Computed values

Task: estimate the r2SCAN+SOC result for WO3 (tungsten(VI) oxide) [P4/nmm] (remark: The undoped crystal's own electrons and holes change the coefficient by 10 μV/K or more up to 10¹⁸ per cm³ at 600 K and up to 10¹⁹ at 900 K, and the second set's often at heavier doping and lower temperature too. Those values, of which some even have their sign reversed, hang on the gap, and on giving electrons and holes the same relaxation time. r2SCAN usually makes a gap too narrow. HSE06 gives these bands a gap of 1.70 eV).
Answer: undoped conductivity σ divided by scattering time τ at 600 K 0.0039 ×10¹⁸ per Ω m s and undoped conductivity σ divided by scattering time τ at 900 K 0.11 ×10¹⁸ per Ω m s